Fe3Ge (Pm-3m), dilute Nb solute; r2SCAN meta-GGA (remark: it replaces Fe; with a chemical potential of -0.1 eV for the replaced atom); solution enthalpy referenced to the pure solute element: -0.09 eV
α-Ta2C (P-3m1), dilute O solute on C's site; r2SCAN meta-GGA (remark: with a chemical potential of -2.09 eV for the replaced atom); solution enthalpy referenced to the pure solute element: -3.34 eV
Ti3InN (Pm-3m), dilute Co solute; r2SCAN meta-GGA (remark: it replaces In; with a chemical potential of -0.47 eV for the replaced atom); solution enthalpy referenced to the pure solute element: -0.05 eV
hafnium indium carbide MAX phase, single silicon impurity atom; r2SCAN meta-GGA (remark: it replaces In; with a chemical potential of -0.94 eV for the replaced atom); solution enthalpy referenced to the pure solute element: -0.55 eV
dinickel boride (No. 140), dilute magnesium replacing nickel; r2SCAN meta-GGA (remark: with a chemical potential of -0.31 eV for the replaced atom); solution enthalpy referenced to the pure solute element: 0.29 eV
full-Heusler AlFeCo2, single niobium impurity atom; r2SCAN meta-GGA (remark: it replaces Fe; with a chemical potential of -0.5 eV for the replaced atom); solution enthalpy referenced to the pure solute element: -0.24 eV
L10 PtNi (No. 123), single titanium impurity atom; r2SCAN meta-GGA (remark: it replaces Ni; with a chemical potential of -0.16 eV for the replaced atom); solution enthalpy referenced to the pure solute element: -2.97 eV
PdNb2S6 (No. 12), single manganese impurity atom; r2SCAN+rVV10 (remark: it replaces Pd; with a chemical potential of -0.91 eV for the replaced atom); solution enthalpy referenced to the pure solute element: -1.59 eV
alpha-tungsten carbide, dilute scandium replacing tungsten; r2SCAN meta-GGA (remark: with a chemical potential of -0.35 eV for the replaced atom); solution enthalpy referenced to the pure solute element: 1.42 eV
1T-TiTe2 (P-3m1), dilute Sn solute; r2SCAN+rVV10 (remark: it replaces Ti; with a chemical potential of -2.49 eV for the replaced atom); solution enthalpy referenced to the pure solute element: 0.20 eV
Zr5SiSb3 (No. 193), single cobalt impurity atom; r2SCAN meta-GGA (remark: it replaces Si; with a chemical potential of -1.56 eV for the replaced atom); solution enthalpy referenced to the pure solute element: -0.60 eV
Ti7TaC8 (Fm-3m), dilute Fe solute; r2SCAN meta-GGA (remark: it replaces Ta; with a chemical potential of -1.95 eV for the replaced atom); solution enthalpy referenced to the pure solute element: 2.07 eV
YbLiSb (No. 62), single indium impurity atom; r2SCAN meta-GGA (remark: it replaces Sb; with a chemical potential of -3.17 eV for the replaced atom); solution enthalpy referenced to the pure solute element: -1.18 eV
CoNbAs (No. 62), single manganese impurity atom; r2SCAN meta-GGA (remark: it replaces Nb; with a chemical potential of -1.17 eV for the replaced atom); solution enthalpy referenced to the pure solute element: -0.47 eV
Y5Pd2In4 (Pbam), dilute Mn solute; r2SCAN meta-GGA (remark: it replaces In; with a chemical potential of -1.03 eV for the replaced atom); solution enthalpy referenced to the pure solute element: 0.29 eV
nickel disilicide (No. 225), single tantalum impurity atom; r2SCAN meta-GGA (remark: it replaces Si; with a chemical potential of -0.1 eV for the replaced atom); solution enthalpy referenced to the pure solute element: 0.63 eV
fct iron platinum, single lanthanum impurity atom; r2SCAN meta-GGA (remark: it replaces Fe; with a chemical potential of -0.43 eV for the replaced atom); solution enthalpy referenced to the pure solute element: 0.44 eV
TiV3N4 (Pm-3m), dilute Al solute; r2SCAN meta-GGA (remark: it replaces V; with a chemical potential of -1.68 eV for the replaced atom); solution enthalpy referenced to the pure solute element: -1.85 eV
CeZn3 (Pnma), dilute Cu solute; r2SCAN meta-GGA (remark: it replaces Zn; with a chemical potential of -0.3 eV for the replaced atom); solution enthalpy referenced to the pure solute element: -0.06 eV
Ru7Mo (No. 187), single aluminum impurity atom; r2SCAN meta-GGA (remark: it replaces Ru; with a chemical potential of -0.02 eV for the replaced atom); solution enthalpy referenced to the pure solute element: -0.69 eV
BiY2O2 (No. 139), single iridium impurity atom; r2SCAN meta-GGA (remark: it replaces Bi; with a chemical potential of -0.93 eV for the replaced atom); solution enthalpy referenced to the pure solute element: 1.39 eV
epsilon-tantalum nitride (No. 189), single ruthenium impurity atom; r2SCAN meta-GGA (remark: it replaces Ta; with a chemical potential of -1.69 eV for the replaced atom); solution enthalpy referenced to the pure solute element: 2.20 eV
dicobalt nitride (No. 58), dilute calcium replacing cobalt; r2SCAN meta-GGA (remark: with a chemical potential of 0.0 eV for the replaced atom); solution enthalpy referenced to the pure solute element: -0.46 eV
Bi (C2/m), dilute Al solute; r2SCAN+rVV10 (remark: it replaces Bi); solution enthalpy referenced to the pure solute element: 0.62 eV; ΔV on adding the solute: -5.8 Å³ per solute atom
A15 Nb3Al (Pm-3n), dilute V solute; r2SCAN meta-GGA (remark: it replaces Al; with a chemical potential of -1.05 eV for the replaced atom); solution enthalpy referenced to the pure solute element: -0.61 eV
W7Ti (No. 229), single palladium impurity atom; r2SCAN meta-GGA (remark: it replaces W; with a chemical potential of -0.02 eV for the replaced atom); solution enthalpy referenced to the pure solute element: 1.01 eV
L12 AgPt3, single bismuth impurity atom; r2SCAN meta-GGA (remark: it replaces Ag; with a chemical potential of -0.16 eV for the replaced atom); solution enthalpy referenced to the pure solute element: -0.02 eV
TiBi2 (Fddd), dilute Al solute; r2SCAN meta-GGA (remark: it replaces Bi; with a chemical potential of 0.0 eV for the replaced atom); solution enthalpy referenced to the pure solute element: 0.20 eV
In (I4/mmm), dilute Co solute; r2SCAN meta-GGA (remark: it replaces In); solution enthalpy referenced to the pure solute element: 1.58 eV; solution energy at the solubility limit: 1.62 eV; ΔV on adding the solute: -19.4 Å³ per solute atom; solute magnetic moment: 2.0 μ_B
CrB-type tantalum monoboride, dilute oxygen replacing boron; r2SCAN meta-GGA (remark: with a chemical potential of -1.6 eV for the replaced atom); solution enthalpy referenced to the pure solute element: -1.11 eV
Ru2ThSi2 (No. 139), single antimony impurity atom; r2SCAN meta-GGA (remark: it replaces Si; with a chemical potential of -1.94 eV for the replaced atom); solution enthalpy referenced to the pure solute element: -0.59 eV
CaPt2 (P63/mmc), dilute Al solute; r2SCAN meta-GGA (remark: it replaces Pt; with a chemical potential of -0.75 eV for the replaced atom); solution enthalpy referenced to the pure solute element: -1.58 eV